Simulation summary

| Crystal | System | Functional | Remark | Quadrupole coupling C_Q of ¹⁷O [MHz] |
|---|---|---|---|---|
| amorphous InGaZnO4 generated with a cooling rate of 270 K/ps | O atom (bonded to 2 Ga and 1 Zn; 3.79 Å from the defect) at interstitial H (charge -1; as H on metal; nearest metals Zn at 1.7 Å, In at 1.8 Å, Ga at 3.0 Å, Zn at 3.0 Å and Ga at 3.5 Å) | LAK on r2SCAN geometries | such values missed their lab check; a learned potential made the glass; usually not the lowest form at this charge | -2.46 |